Computed values

Calculations on CoGe2 [C2/m] with DFT (r2SCAN) yield a plasma frequency of 3.83 eV, a rms Fermi velocity of 3.93 ×10⁵ m/s, a resistivity times mean free path of 14.8 ×10⁻¹⁶ Ω m², a lowest plasma frequency of 2.64 eV, a highest plasma frequency of 4.66 eV and a resistivity times mean free path along best axis of 10.6 ×10⁻¹⁶ Ω m². Calculations on BaCoRuP2 [I-4m2] with DFT (r2SCAN) yield a mean interband ε2 from 800 to 2500 nm of 16.